Ag₂AlAsS₄ (P1), Zn-for-As substitution, 1 of 4 replaced by r2SCAN → ΔE_sub -1.62 eV
Ba₃SrNb₂O₉ (P-3m1), Cs-for-Ba substitution (12-fold site), 1 of 9 replaced by r2SCAN → ΔE_sub 5.12 eV
Ti₃WSi₈ (C222), neutral vacancy on the Si sublattice (next to 9 Si, 4 Ti and 1 W), 24-site supercell, all Δμ = 0 relative to the elemental phases by HSE06 (remark: doubtful: it includes the strain energy of another functional's geometry) → E_f 2.14 eV
ordered ZnS₀.₂₅Se₀.₂₅Te₀.₅ (R3m), neutral vacancy on the Te sublattice (site 2 of 2), 32-atom host supercell by evGW0@r²SCAN (remark: doubtful: the step to a band edge, which was taken from another method's bands, may not hold here) → calculated width of the largest electronic gap close to E_F 1.398 eV, calculated gap between the highest occupied and lowest unoccupied levels 1.398 eV
Cr4SbSe8 (R-3m), neutral H interstitial, 26-atom cell, from the pure elements by r2SCAN → E_f -0.19 eV
RbLiCrO₄ (P6₃), Zn-for-Li substitution, 1 of 6 replaced by DD-r²SCANH → calculated width of the largest electronic gap close to E_F 3.715 eV, calculated gap between the highest occupied and lowest unoccupied levels 1.050 eV, total spin magnetic moment of the cell 1 μB, max. atomic spin moment m_s 0.423 μB
K₃Ta₂NbO₉ (Cmmm), neutral vacancy on the Ta sublattice, 30-atom host supercell by TM → calculated width of the largest electronic gap close to E_F 2.038 eV, calculated gap between the highest occupied and lowest unoccupied levels 0.000 eV
Y6SiS5 (C2/m), In substituting for Y (site 1 of 2), 1 in 18 by r2SCAN → ΔE_sub 3.37 eV
NbNi₂ (I4/mmm) by mBEEF → DOS near E_F (about ±0.4 eV) 0.545 states/eV per atom
TlMnCl₃(010) slab (Pnma), 7.5 Å thick film by PBEsol → E_vac − E_CBM 3.77 eV
ZrCuGa(11-20) slab (P-6m2), 10.4 Å thick film by PBEsol → DOS near E_F (about ±0.2 eV) 0.766 states/eV per atom
L12 Ni₃Si, Au-for-Si substitution, 1 of 8 replaced by rev-vdW-DF2 → DOS near E_F (about ±0.4 eV) 0.887 states/eV per atom
Zr₅Te₄(101) slab (I4/m), 14.3 Å thick film by PBEsol → DOS near E_F (about ±0.2 eV) 0.786 states/eV per atom
SrPbSe2 (R-3m), (11-20) surface, 6.5 Å film by PBEsol → γ_surf 0.71 J m⁻²
ordered Ga₀.₅Al₀.₅Te₀.₂₅Se₀.₇₅ (P3m1) by SCAN0 → calculated width of the largest electronic gap close to E_F 2.188 eV, calculated gap between the highest occupied and lowest unoccupied levels 2.188 eV
CaYAgAl (F-43m), neutral Al-on-Ag antisite, 32-atom cell by LDA → DOS near E_F (about ±0.4 eV) 0.577 states/eV per atom
majindeite (Mg₂Mo₃O₈) by WC (remark: doubtful: it includes the strain energy of another functional's geometry) → E_form -2.30 eV/atom
AuSnAs (P3m1), Bi-for-Sn substitution, 1 of 9 replaced by HSEsol → DOS near E_F (about ±0.4 eV) 0.422 states/eV per atom
La₂RuAgC (P4/mmm), neutral La-on-Ru antisite, 30-site supercell, all Δμ = 0 relative to the elemental phases by HSE06 (remark: doubtful: it includes the strain energy of another functional's geometry) → E_f 3.66 eV
BaIrGa₂(11-20) slab (R-3m), 6.4 Å thick film by r2SCAN → γ_surf 1.01 J m⁻²
Rh₄Co(10-11) slab (R-3m), 6.9 Å thick film by PBEsol → DOS near E_F (about ±0.2 eV) 1.614 states/eV per atom, spin polarization near the Fermi level -0.79 %, max. atomic spin moment m_s 1.800 μB
Hf₂ZrC₂N(11-20) slab (P3m1), 8.1 Å thick film by PBEsol → γ_surf 3.55 J m⁻²
Pb₃Sn₂SSe₄ (I4/mmm), neutral Pb-on-Sn antisite, 30-atom host supercell by r2SCAN (remark: doubtful: the cells may differ in a second way, such as a distortion that only some of them made, so their differences needn't come from the stated change) → largest displacement of a host atom 0.171 Å
Rh₃Ni₂CuAl₆ (C2/m), Ru-for-Rh substitution (site 1 of 2), 1 of 9 replaced by r2SCAN → DOS near E_F (about ±0.4 eV) 0.422 states/eV per atom